Computed values

Al4Sb3Se (space group Pmm2) (on the lattice of Sc4Sb3Se) was studied in DFT-LDA, where its near-Fermi-level density of states (DOS, window half-width ≈ 0.2 eV) equals 0.373 states/eV per atom. PdNiGe (space group P4/nmm) (+0.5% uniaxial strain along [001]) was studied in r2SCAN meta-GGA, where its theoretical VBM–CBM gap equals 0.00 eV. Within r2SCAN meta-GGA, MgScZr2 (space group P4mm) is found to have an E_form of -0.01 eV per atom. Within vdW-DF-cx, Ba4CoCuAg2N2 (space group I4/mmm) (remark: doubtful: it includes the strain energy of another functional's geometry) is found to have an E_form of -0.45 eV per atom. Within HSE06 hybrid DFT, Sc3C2 (space group R-3m) (remark: doubtful: it includes the strain energy of another functional's geometry) is found to have an energy per atom referenced to the P-3m1 structure of 8.00 meV/atom. LaSc5O9 (space group Cm) was studied in DFT (PBEsol), where its highest Gamma-point phonon wavenumber of the calculated cell equals 663.7 cm-1. La2Rh2Ag (space group P2/m) (+2.4% biaxial strain in the (001) plane, other dimensions held) was studied in HSE06 hybrid DFT, where its theoretical VBM–CBM gap equals 0.00 eV. Within WC, ordered Mg0.8Zn0.2Se (space group I4/m) (remark: without LO-TO splitting) is found to have a highest optical phonon frequency at Γ of 241 cm-1.